| compound | case | method | remark | stress-form piezoelectric constant (e33) [C/m²] | stress-form piezoelectric constant (e31) [C/m²] | stress-form piezoelectric constant (e15) [C/m²] | e31,f [C/m²] |
|---|---|---|---|---|---|---|---|
| lanthanum-doped wurtzite AlN (33.3% of cation sites) | film orientation (0001), +1% biaxial strain, single quasi-random Al32La16N48 supercell, mono-domain | DFT-LDA | not checked against measurements | 1.48 | -0.85 | -0.82 | -1.53 |